DFT results

crystal; space group; method; result
Hf6MnGe2; P-62m; r2SCAN; "sizes of spin moments (with spin-orbit coupling, Mn) 2.52 μB; net spin moment (with spin-orbit coupling) 2.53 μB per formula unit"
orthorhombic CoTe2O5; Pbcn; r2SCAN+U; sizes of spin moments (with spin-orbit coupling, Co) 2.63 μB
tetragonal PaAg4F10; I4/m; r2SCAN; "sizes of spin moments (with spin-orbit coupling, Ag) 0.16 μB; net spin moment (with spin-orbit coupling) 0.94 μB per formula unit"
monoclinic PdTl2F8; C2/m; r2SCAN; sizes of spin moments (with spin-orbit coupling, Pd) 1.33 μB
Zr3AuZn3; Imm2; r2SCAN; "sizes of spin moments (with spin-orbit coupling, Zr) 0.27 μB; net spin moment (with spin-orbit coupling) 1.48 μB per formula unit"
orthorhombic Pu2TlF7; Cmmm; r2SCAN; sizes of spin moments (with spin-orbit coupling, Pu) 4.21 μB
orthorhombic UFeKSe3; Cmcm; r2SCAN+rVV10; "sizes of spin moments (with spin-orbit coupling, Fe) 3.05 μB; sizes of spin moments (with spin-orbit coupling, U) 2.03 μB; net spin moment (with spin-orbit coupling) 1.10 μB per formula unit"
Ba2GaTe; Cmcm; r2SCAN+rVV10; sizes of spin moments (with spin-orbit coupling, Ga) 0.17 μB